Simulation summary

ZnZrO2Se [P4/mmm] by MACE-MPA-0 (machine-learned potential) => bulk modulus B_0 94 GPa
Sc3Al2N5 [C2/m] by PBE => calculated E_g^dir 1.556 eV